Calculated properties

surface-hydroxylated m-HfO2(-111) (2.3 OH_t and 2.3 OH_br per nm²), surface Hf atom (bonded to 6 O, and to N of the adsorbate; 1.5 Å below the adsorbate-free surface's top heavy atom) beside the adsorbed product of the step O-Ta(NtBu)(NEt2)2* + H2O → O-Ta(NtBu)(NEt2)(OH)* + HNEt2 (earlier: Ta(NtBu)(NEt2)3 binds at O-H and loses NEt2 as HNEt2), surface coverage 0.76 nm⁻² by HSE06 ΔSCF on r²SCAN+rVV10 geometries (remark: its lab check passed, but had no case like this; the product may have lower forms; less sure for a transition metal in a compound) -> EB(Hf 4f7/2) − EB(substrate Hf 4f7/2) -0.09 eV